Calculations on MnGaLi₂Se₄ (space group P2/m) (no spin) with r2SCAN (remark: doubtful: it includes the strain energy of another functional's geometry) yield an energy referenced to the solution from a ferromagnetic initial guess of 2204 meV per Mn atom. With LDA, we obtain for Ga₃Mn₂ (space group P-3m1) (no spin) (remark: doubtful: it includes the strain energy of another functional's geometry) an energy referenced to the solution from a ferromagnetic initial guess of 99.26 meV per Mn atom. With WC, we obtain for MnHf₃Sc₃TeSe (space group P-6) (no spin) (remark: doubtful: it includes the strain energy of another functional's geometry) an energy referenced to the solution from a ferromagnetic initial guess of 17.87 meV per Mn atom. Calculations on Pd8Mn (space group I4/mmm) (no spin) with HSE06 (remark: doubtful: it includes the strain energy of another functional's geometry) yield an energy referenced to the solution from a ferromagnetic initial guess of 4497 meV per Mn atom. With OFR2, we obtain for MnF₃ (manganic fluoride) (space group Pm-3m) (spins alternating (111) planes) (remark: doubtful: it includes the strain energy of another functional's geometry) an energy referenced to the solution from a ferromagnetic initial guess of 384.2 meV per Mn atom. With HSE06, we obtain for Al₂Mn₃B₂ (space group Cmmm) (no spin) (remark: doubtful: it includes the strain energy of another functional's geometry) an energy referenced to the solution from a ferromagnetic initial guess of 507.7 meV per Mn atom. Calculations on Rb2MnF6 (space group P63mc) (no spin) with LDA+U (remark: doubtful: it includes the strain energy of another functional's geometry) yield an energy referenced to the solution from a ferromagnetic initial guess of 3403 meV per Mn atom. With PBEsol, we obtain for MnNb₂Se₄ (space group C2/m) (no spin) (remark: doubtful) an energy referenced to the solution from a ferromagnetic initial guess of 538.3 meV per Mn atom. With LDA+SOC, we obtain for MnGe (manganese monogermanide) (space group P6/mmm) (no spin) (remark: doubtful: it includes the strain energy of another functional's geometry) an energy referenced to the solution from a ferromagnetic initial guess of 1.71 meV per Mn atom. With PBEsol, we obtain for Bi₂Mn₃Sr₂O₂ (space group I4/mmm) (no spin) (remark: doubtful) an energy referenced to the solution from a ferromagnetic initial guess of 564.2 meV per Mn atom. Calculations on Mn2N (space group Pbcn) (no spin) with LDA (remark: doubtful: it includes the strain energy of another functional's geometry) yield an energy referenced to the solution from a ferromagnetic initial guess of -28.73 meV per Mn atom. With BEEF-vdW, we obtain for Mn₂NbZr (space group I4₁/amd) (no spin) (remark: doubtful: it includes the strain energy of another functional's geometry) an energy referenced to the solution from a ferromagnetic initial guess of 3.63 meV per Mn atom.